DFT results

| crystal | space group | system | functional | remark | energy relative to fcc [meV per atom] |
|---|---|---|---|---|---|
| Al | I4/mmm | - | TPSS | doubtful: it includes the strain energy of another functional's geometry | 82.46 |
| platinum (Pt) | Im-3m, no. 229 | - | GFN1-xTB (tight binding) | - | 2.76 |
| bcc nickel | - | - | r2SCAN | doubtful: it includes the strain energy of another functional's geometry | 110.4 |
| manganese metal (Mn) | Im-3m, no. 229 | - | rSCAN | doubtful: it includes the strain energy of another functional's geometry | 56.32 |
| Ir | Im-3m | - | WC | doubtful: it includes the strain energy of another functional's geometry | 671.8 |
| bcc metallic lead | - | - | optB86b-vdW | doubtful | 22.22 |
| Ce | Fm-3m | started as C2/m | PBEsol | - | 3.50 |
| Ru | Im-3m | - | GFN1-xTB (tight binding) | - | 537.1 |